rev-vdW-DF2 gives the H-transfer step from adsorbed CH3CN to the Co(0001) surface, CH3CN* → CH2CN* + H* a C-H distance in the transition state (breaking bond) of 1.60 Å, a magnitude of the transition state's imaginary frequency (rigid slab) of 966 cm-1, a net Bader charge on the adsorbate in the transition state of -0.89 e and a zero-point correction to the forward barrier of -0.17 eV. rev-vdW-DF2 gives the reaction Ru(PhEt)(chd)* → Ru(cyclo[CH2CHCHCHCHCH])(PhEt)* + H* on Ru(0001) precovered with 10.1 H per nm² (1.59 nm² cell, PhEt: ethylbenzene, chd: 1,3-cyclohexadiene) (remark: the search may have missed a lower arrangement of the layer) a C-H distance in the transition state (breaking bond) of 1.63 Å, a magnitude of the transition state's imaginary frequency (rigid slab) of 860 cm-1, a net Bader charge on the adsorbate in the transition state of -0.01 e and a zero-point correction to the forward barrier of -0.14 eV. rev-vdW-DF2 predicts that the reaction Mo(CH2CHCHCH2)* + O* → Mo(CH2CHCCH2)* + OH* on Mo(110) has a C-H distance in the transition state (breaking bond) of 1.58 Å, a H-O distance in the transition state (forming bond) of 1.23 Å, a magnitude of the transition state's imaginary frequency (rigid slab) of 1453 cm-1, a net Bader charge on the adsorbate in the transition state of -1.90 e and a zero-point correction to the forward barrier of -0.13 eV. rev-vdW-DF2 gives the reaction Rh(MeCp)(chd)* + O* → Rh(cyclo[C(CH2)CHCHCHCH])(chd)* + OH* on Rh(111) (chd: 1,3-cyclohexadiene) a C-H distance in the transition state (breaking bond) of 1.35 Å, a H-O distance in the transition state (forming bond) of 1.40 Å, a magnitude of the transition state's imaginary frequency (rigid slab) of 1421 cm-1, a net Bader charge on the adsorbate in the transition state of -0.49 e and a zero-point correction to the forward barrier of -0.14 eV. rev-vdW-DF2 gives the reaction chd* → cyclo[CH2CHCHCHCHCH]* + H* on Ru/Si-terminated CsCl-type RuSi(110) (chd: 1,3-cyclohexadiene) a C-H distance in the transition state (breaking bond) of 1.65 Å, a magnitude of the transition state's imaginary frequency (rigid slab) of 847 cm-1, a net Bader charge on the adsorbate in the transition state of -0.26 e and a zero-point correction to the forward barrier of -0.22 eV. rev-vdW-DF2 predicts that the cleavage of adsorbed Ti(CH3) into adsorbed Ti(CH2) and one H adatom on the Si-terminated (021) face of TiSi2 in the C49 structure (lattice constants ordered a < c < b) (remark: the barrier may be too low, as DFT didn't follow the whole path) has a C-H distance in the transition state (breaking bond) of 1.55 Å, a magnitude of the transition state's imaginary frequency (rigid slab) of 991 cm-1, a net Bader charge on the adsorbate in the transition state of 0.04 e and a zero-point correction to the forward barrier of -0.13 eV. rev-vdW-DF2 predicts that the reaction CHCHC* → CCHC* + H* on Ir(211) has a C-H distance in the transition state (breaking bond) of 1.57 Å, a magnitude of the transition state's imaginary frequency (rigid slab) of 1013 cm-1, a net Bader charge on the adsorbate in the transition state of -0.57 e and a zero-point correction to the forward barrier of -0.15 eV. rev-vdW-DF2 predicts that the reaction Co(acac)2* → Co(CH3C(O)CHC(CH2)O)(acac)* + H* on Al/Co-terminated CoAl(110) (acac: acetylacetonate) has a C-H distance in the transition state (breaking bond) of 1.37 Å, a magnitude of the transition state's imaginary frequency (rigid slab) of 579 cm-1 and a net Bader charge on the adsorbate in the transition state of -1.51 e. rev-vdW-DF2 predicts that the reaction CH3NH* → CH2NH* + H* on Si-terminated tetragonal MoSi2(112) has a C-H distance in the transition state (breaking bond) of 1.80 Å, a magnitude of the transition state's imaginary frequency (rigid slab) of 629 cm-1, a net Bader charge on the adsorbate in the transition state of -0.78 e and a zero-point correction to the forward barrier of -0.14 eV. rev-vdW-DF2 gives the loss of one H atom from adsorbed CH3CHO to the Ni/Si-terminated NiSi(111) surface, leaving CH3CO* and H* a C-H distance in the transition state (breaking bond) of 1.67 Å, a magnitude of the transition state's imaginary frequency (rigid slab) of 744 cm-1, a net Bader charge on the adsorbate in the transition state of -1.58 e and a zero-point correction to the forward barrier of -0.16 eV. rev-vdW-DF2 gives the step in which adsorbed CH3NC and adsorbed O react to give adsorbed CH2NC and adsorbed OH on Ni(111) a C-H distance in the transition state (breaking bond) of 1.54 Å, a H-O distance in the transition state (forming bond) of 1.13 Å, a magnitude of the transition state's imaginary frequency (rigid slab) of 1062 cm-1, a net Bader charge on the adsorbate in the transition state of -1.01 e and a zero-point correction to the forward barrier of -0.16 eV. rev-vdW-DF2 gives the reaction cyclo[C(CH2CH3)CH2CH2CH2CH2]* → cyclo[C(CH2CH3)CH2CH2CH2CH]* + H* on Al/Ni-terminated NiAl(110) a C-H distance in the transition state (breaking bond) of 1.45 Å, a magnitude of the transition state's imaginary frequency (rigid slab) of 503 cm-1, a net Bader charge on the adsorbate in the transition state of 0.08 e and a zero-point correction to the forward barrier of -0.21 eV. rev-vdW-DF2 gives CH3C(CH2)NH2_ads → CH3C(CH)NH2_ads + H_ads on silicon-terminated CoSi2(111) a C-H distance in the transition state (breaking bond) of 1.57 Å, a magnitude of the transition state's imaginary frequency (rigid slab) of 750 cm-1, a net Bader charge on the adsorbate in the transition state of -0.32 e and a zero-point correction to the forward barrier of -0.16 eV. rev-vdW-DF2 gives the reaction CH3C(CH2)CH2* → tmm* + H* on Al-terminated θ-CuAl2(001) (tmm: trimethylenemethane) a C-H distance in the transition state (breaking bond) of 1.80 Å, a magnitude of the transition state's imaginary frequency (rigid slab) of 382 cm-1, a net Bader charge on the adsorbate in the transition state of -1.67 e and a zero-point correction to the forward barrier of -0.14 eV. rev-vdW-DF2 predicts that the surface reaction Rh(CH2CHCH2)3* → Rh(CH2CHCH2)2(CH2CCH2)* + H* on the Si-terminated MnP-type RhSi(011) surface (axes b < a < c) has a C-H distance in the transition state (breaking bond) of 1.71 Å, a magnitude of the transition state's imaginary frequency (rigid slab) of 603 cm-1, a net Bader charge on the adsorbate in the transition state of -0.94 e and a zero-point correction to the forward barrier of -0.18 eV. rev-vdW-DF2 predicts that CH3CNCH2(ads) → CH3CNCH(ads) + H(ads) on Ni-terminated δ-Ni2Si(100) (axes b < a < c) has a C-H distance in the transition state (breaking bond) of 1.81 Å, a magnitude of the transition state's imaginary frequency (rigid slab) of 659 cm-1, a net Bader charge on the adsorbate in the transition state of -0.25 e and a zero-point correction to the forward barrier of -0.16 eV.